{"compound": "GaGd3O", "space_group": "Pm-3m", "method": "r2SCAN+rVV10", "mean atomic volume [Å^3/atom]": 21.2}
{"compound": "Ge2As2Te5", "space_group": "P-3m1", "method": "r2SCAN+rVV10", "mass per unit volume [g/cm³]": 6.31, "decomposition energy ΔEd (compound minus competing phases) [meV per atom]": 30, "E_coh [eV/atom]": 2.98, "lab value": "density 6.3 g/cm³ (trigonal, X-ray density)"}
{"compound": "PbAg2GeS4", "space_group": "Ama2", "system": "neutral V_Ag, Ag-rich", "method": "DFT-r2SCAN", "defect formation energy [eV]": 0.62}
{"compound": "InPd5P", "space_group": "P4/mmm", "method": "DFT-r2SCAN", "mean atomic volume [Å^3/atom]": 15.5}
{"compound": "TaSe5", "space_group": "Cmcm", "method": "r2SCAN+rVV10", "net magnetic moment μ [μB/atom]": 0.00}
{"compound": "Ti3Mn2O8", "space_group": "C2/m", "method": "r2SCAN+U+rVV10", "rigidity modulus [GPa]": 41, "Young's modulus E [GPa]": 114}
{"compound": "BiSbTe3", "space_group": "R3m", "method": "HSE06+D3", "mean atomic volume [Å^3/atom]": 31.4}
{"compound": "Al5Co4Si", "space_group": "C2/m", "method": "DFT-r2SCAN", "mass per unit volume [g/cm³]": 5.09, "decomposition energy ΔEd (compound minus competing phases) [meV per atom]": 99, "E_coh [eV/atom]": 4.54, "electronic density of states at the Fermi level N(EF) [per eV per atom]": 0.54}
{"compound": "Y2Si3O3N4 melilite", "method": "DFT-r2SCAN", "Wulff shape elongation": 1, "flatness of the equilibrium crystal shape": 1.25, "percentage area of the main crystallographic form in the equilibrium habit [%]": 43, "weighted surface energy of the Wulff shape [J/m²]": 1.84, "formation energy ΔEf for a 5 nm crystallite [eV/atom]": -2.163, "degree of sphericity of the equilibrium crystal habit": 0.94}
{"compound": "LiNi9O10", "space_group": "P-1", "method": "DFT-r2SCAN", "rigidity modulus [GPa]": 99, "Young's modulus E [GPa]": 255}
{"compound": "Ti2Ge3", "space_group": "Cmce", "method": "DFT-r2SCAN", "bulk modulus B0 [GPa]": 117}
{"compound": "ZrYN2", "space_group": "R-3m", "system": "He_i", "method": "DFT-r2SCAN", "binding energy Eb of one inserted He atom [eV]": -3.03, "change in cell volume induced by one extra helium atom [Å³]": 4.5, "He-induced change in net cell magnetic moment (one atom added) [μB]": 0.00}
{"compound": "hexagonal GaInO3", "method": "DFT-r2SCAN", "mass per unit volume [g/cm³]": 6.71, "decomposition energy ΔEd (compound minus competing phases) [meV per atom]": -2, "E_coh [eV/atom]": 4.72}
{"compound": "SnPbTe2", "space_group": "P4/mmm", "system": "(100)-oriented surface", "method": "r2SCAN+rVV10", "surface energy γ [J/m²]": 0.43}
{"compound": "ordered Ba0.2Sr0.8O", "space_group": "C2/m", "method": "DFT-HSE06", "mean atomic volume [Å^3/atom]": 17.9}
{"compound": "SnBe2GeAs4", "space_group": "I-4", "system": "Si_As", "method": "r2SCAN, against HSE06's band edges", "acceptor level position above Ev [eV]": 0.07, "deepest defect level measured from the nearest band edge [eV]": 0.07}
{"compound": "Cu3Ti", "space_group": "Pmmn", "system": "(001)-oriented surface", "method": "DFT-r2SCAN", "E_vac − EF [eV]": 4.44}
{"compound": "beta-YAl3", "space_group": "R-3m", "system": "(10-11) surface", "method": "DFT-PBEsol", "E_vac − EF [eV]": 3.47}
{"compound": "2H-aluminium nitride", "method": "DFT-r2SCAN", "calculated bandgap energy [eV]": 4.93, "lab value": "band gap 6.2 eV (2H, 300 K)"}
{"compound": "Mo5WY36O72", "space_group": "P-1", "method": "DFT-HSE06", "bandgap calculated with spin–orbit coupling (SOC) [eV]": 3.64}
{"compound": "Sb2Se2S", "space_group": "Pnma", "method": "r2SCAN+D4", "net magnetic moment μ [μB/atom]": 0.00}
{"compound": "CaFe2As2", "space_group": "I4/mmm", "method": "DFT-r2SCAN", "bulk modulus B0 [GPa]": 62}
{"compound": "CuTeSeCl", "space_group": "P21/c", "method": "an optimally tuned hybrid (PBE-based, with a spin-orbit correction)", "calculated Eg^dir − Eg (optimally tuned hybrid) [eV]": 0.13}
{"compound": "NaSr8Mn15Sb16", "space_group": "Cm", "method": "DFT-HSE06", "calculated bandgap energy [eV]": 0.00}